Simulation summary

Calculations on Ge₃Si (space group P3m1) (-1% equibiaxial strain in (0001)) with N12-SX yield a calculated E_g^dir of 0.930 eV.
With HSE06+BSE, we obtain for β-barium hexafluorozirconate a ground-state direct-exciton binding energy of 2.441 eV, a lowest dipole-allowed exciton energy of 6.912 eV and a n at 589 nm including e–h interaction of 1.616.
With DFT-r2SCAN, we obtain for AgHgBi₂As₂ (space group Pm) a V/N of 25.9 Å³ per atom.
Calculations on Cs5AuO2Se (space group P4/mmm) with DFT-HSE06 (remark: doubtful: it includes the strain energy of another functional's geometry) yield a formation energy of -1.04 eV per atom.
Calculations on Al₃P₂As (space group P3m1) (uniaxially strained by +0.75% along [11̄00]) with DFT-r2SCAN yield an elastic strain energy of 0.484 meV per atom and a uniaxial stress (tension positive) of 0.984 GPa.
Calculations on InGaSbAs (space group P3m1) with DFT-PBEsol (remark: without LO-TO splitting) yield a highest-frequency Γ mode without LO–TO splitting of 245 cm⁻¹.
Calculations on CsLi₂Sb (space group Pmmn) with DFT (LDA) yield a CBM effective mass of 0.22 m0.
Calculations on Cu₂HgGeTe₂SSe (space group Cm) (uniaxially strained by +2.4% along [001]) with DFT-r2SCAN yield a distance from Ge to its farthest first-shell neighbor of 2.612 angstrom and an average transverse strain of -0.725 %.